Simulation summary

Within MS0, tetragonal In5PAs4(100) (space group #139) (t_film = 7.9 Å) is found to have a vacuum work function of 4.80 eV.
Co substituting for Ni (6-fold site) in La3Ni7Cu2 (space group C2/m) (1 in 21) was studied in PBEsol, where its density of states N(E) averaged over approximately E_F ± 0.4 eV equals 0.687 states/eV per atom.
Within HSE06, monoclinic CsKO(001) (space group #12) (t_film = 20.3 Å) is found to have an E_vac − E_CBM of 0.97 eV.
Within HSE06, arsenic-site tellurium (site 2 of 3) in rhombohedral Ga4Al2PAs5 (space group #146) (1/20 substitution) is found to have a calculated largest gap near E_F of 1.594 eV and a calculated energy gap between occupied and unoccupied states of 0.000 eV.